DFT results

[r2SCAN] Y3O4 (R-3m): E_f = -3.5 eV/atom
[r2SCAN] Sn2CdMgAs4 (I-4): E_f = -0.3 eV/atom
[r2SCAN] Ga4Pt17Mg3 (I4/mmm): E_f = -0.6 eV/atom
[r2SCAN] Sn4Au4Ti3 (I-42m): E_f = -0.3 eV/atom
[r²SCAN+U+rVV10] Mo2W3O15 (P2_1/m): E_f = -2.0 eV/atom
[r2SCAN] AuBiO2 (C2/c): E_f = -0.7 eV/atom
[SCAN] Al3ScC3 (Pnma): E_f = -0.5 eV/atom
[r²SCAN+U] CoBiO4 (I4_1md): E_f = -1.0 eV/atom
[r²SCAN+rVV10] thallium tungstate (P-1): E_f = -1.8 eV/atom; vs experimental value: Tl2WO4 (phase not stated): formation enthalpy = -1159 kJ/mol (298 K)
[HSE06+D3] Al2SbAs (I-42d): E_f = -0.3 eV/atom
[PBEsol] MoTiN2 (Pnma): E_f = -1.2 eV/atom
[r2SCAN] Ca3NTe (Pm-3m): E_f = -1.2 eV/atom